ωB97X-D3(BJ) predicts that gaseous GeCl3(NHtBu)⁻ (doublet, anion of: (tert-butylamino)trichlorogermane) has a zero-point energy of 3.853 eV.
ωB97X-D3(BJ) predicts that gaseous CoH(CO)⁻ (doublet, anion of: carbonylhydridocobalt) has a zero-point energy of 0.352 eV, a lowest harmonic wavenumber of 257 cm-1 and a highest harmonic wavenumber of 1923 cm-1.
ωB97X-D3(BJ) predicts that gaseous SiHCl2 (name: dichlorosilyl radical) has a zero-point energy of 0.307 eV.
ωB97X-D3(BJ) gives gaseous Si(nBu)F3⁺ (doublet, cation of: butyltrifluorosilane) a zero-point energy of 3.520 eV.
ωB97X-D3(BJ) gives gaseous Zn(CF3)2 (name: bis(trifluoromethyl)zinc) a zero-point energy of 0.728 eV.
ωB97X-D3(BJ) gives gaseous SiOBr2⁺ (doublet, cation of: dibromooxosilicon) a zero-point energy of 0.157 eV.
ωB97X-D3(BJ) gives gaseous TeO2F (name: fluorodioxotellurium) a zero-point energy of 0.173 eV.
ωB97X-D3(BJ) gives gaseous TiCp2Me2⁺ (doublet, cation of: bis(cyclopentadienyl)dimethyltitanium) a zero-point energy of 6.601 eV.
ωB97X-D3(BJ) gives gaseous BMeEt⁺ (singlet, cation of: ethyl(methyl)boron) a zero-point energy of 2.823 eV.
ωB97X-D3(BJ) predicts that gaseous SnMeF3 (name: trifluoro(methyl)tin) has a zero-point energy of 1.159 eV, a lowest harmonic wavenumber of 51 cm-1 and a highest harmonic wavenumber of 3202 cm-1.
ωB97X-D3(BJ) predicts that gaseous TiMeCl2⁻ (triplet, anion of: dichloro(methyl)titanium) has a zero-point energy of 0.964 eV, a lowest harmonic wavenumber of 81 cm-1 and a highest harmonic wavenumber of 3062 cm-1.
ωB97X-D3(BJ) gives gaseous ZnEt2⁺ (doublet, cation of: diethylzinc (DEZ)) a zero-point energy of 3.454 eV.
ωB97X-D3(BJ) gives gaseous GaH2Br⁺ (doublet, cation of: bromodihydridogallium) a zero-point energy of 0.377 eV.
ωB97X-D3(BJ) gives gaseous CHI⁺ (doublet, cation of: iodomethylene) a zero-point energy of 0.295 eV.
ωB97X-D3(BJ) predicts that gaseous ZrCl2(OEt) (name: dichloro(ethoxo)zirconium) has a zero-point energy of 1.977 eV.
ωB97X-D3(BJ) predicts that gaseous IrClBr3 (name: tribromochloroiridium) (remark: a ground state's spin is unsure) has a zero-point energy of 0.098 eV, a lowest harmonic wavenumber of 40 cm-1 and a highest harmonic wavenumber of 399 cm-1.
ωB97X-D3(BJ) gives gaseous SiHBrI2 (name: bromodiiodosilane) a zero-point energy of 0.334 eV, a lowest harmonic wavenumber of 79 cm-1 and a highest harmonic wavenumber of 2310 cm-1.
ωB97X-D3(BJ) predicts that gaseous MoOCl(NH2) (name: amidochlorooxomolybdenum) (remark: a ground state's spin is unsure) has a zero-point energy of 0.786 eV, a lowest harmonic wavenumber of 97 cm-1 and a highest harmonic wavenumber of 3667 cm-1.
ωB97X-D3(BJ) gives gaseous BCl(OtBu)⁻ (singlet, in loosely held pieces, anion of: (tert-butoxo)chloroboron) a zero-point energy of 3.502 eV.
ωB97X-D3(BJ) gives gaseous (SiH2O)3⁺ (doublet, cation of: cyclotrisiloxane) a zero-point energy of 1.735 eV.
ωB97X-D3(BJ) gives gaseous AsCl2(OtBu)⁺ (doublet, cation of: (tert-butoxy)dichloroarsine) (remark: the ion is at best metastable) a zero-point energy of 3.524 eV.
ωB97X-D3(BJ) predicts that gaseous CoEt(CO)3 (name: tricarbonyl(ethyl)cobalt) has a zero-point energy of 2.473 eV.
ωB97X-D3(BJ) predicts that gaseous BeI2⁺ (doublet, cation of: beryllium diiodide) has a zero-point energy of 0.069 eV.
ωB97X-D3(BJ) gives gaseous BaMe⁺ (singlet, cation of: methylbarium) a zero-point energy of 0.900 eV, a lowest harmonic wavenumber of 449 cm-1 and a highest harmonic wavenumber of 3041 cm-1.